{"formula": "triclinic PdNi2Ge2", "sg": "No. 1", "case": "In at the Pd position (12-fold site), substituted fraction x = 1/6", "xc": "PET-OMat-S (machine-learned potential)", "ΔE_sub [eV]": 1.48}
{"formula": "rhombohedral Ba2Pd6CuP", "sg": "No. 166", "case": "(10-10)-oriented surface, t_film = 7.8 Å", "xc": "HSE06", "work function φ [eV]": 3.54}
{"formula": "NbW3S5Se3", "sg": "P3m1", "case": "neutral S vacancy (site 2 of 5), 36-atom cell", "xc": "LDA", "electronic DOS in a window of about ±0.4 eV centered on the Fermi energy [states/eV per atom]": 0.251}
{"formula": "tetragonal CaTeMoO6", "sg": "No. 113", "xc": "DD-r2SCANH", "median of the energy distribution of optical transitions [eV]": 9.182}